## the aqueous cleavage of the Ge-Si bond of GeH(OH)2-SiH3 (a cluster model of SiGe) by acid hydrolysis with H3O⁺, 3 further explicit waters, etchant at 1 mol/L, dissociative path
ωB97M-V/C-PCM//B3LYP-D4 results
remark: this method missed its lab check; probably too high, as the hydronium must stay beside the bond
G(reactant complex) − G(separated reactants) at 25 °C: 31.3 kJ/mol
Gibbs energy of the first transition state relative to the separated reactants, Ge-Si breaks and H transfer, 25 °C: 211.0 kJ/mol
Gibbs energy of the reaction intermediate referenced to the infinitely separated reactants (after bond scission, with no group in its place, 25 °C): 145.5 kJ/mol
relative Gibbs energy of the post-reaction complex (25 °C, separated reactants as zero): 15.5 kJ/mol

## hydrolysis of GeH3–SiH3 (a cluster mimicking SiGe) at the Ge–Si bond promoted by H3PO4(aq), with 3 extra water molecules treated explicitly, 1 mol L⁻¹ etchant, direct pathway involving no adduct
ωB97M-V/C-PCM//B3LYP-D4 results
remark: this method missed its lab check
G(reactant complex) − G(separated reactants) at 25 °C: 39.1 kJ/mol
Gibbs energy of activation Δ‡G with respect to the separate reactants (Ge-O forms as Ge-Si breaks, transfer of 2 H, T = 25 °C): 203.8 kJ/mol
relative Gibbs energy of the post-reaction complex (25 °C, separated reactants as zero): 35.5 kJ/mol